DFT results

baddeleyite-type HfO2, substitutional S on the O site, O site in a shell of 3 Hf, mean radius 2.08 Å, charge states +6 and +5 with net moments of 0 μB and 1 μB respectively, the +6 state being metastable by HSE06 (remark: it has rearranged away from the named sites; the same atoms are lower as another defect; one charge is never the lowest (negative U); an unsure charge correction) -> generalized coordinate change ΔQ, charge states +6/+5 5.79 amu^½ Å, largest atom displacement on changing charge state, +6/+5 0.78 Å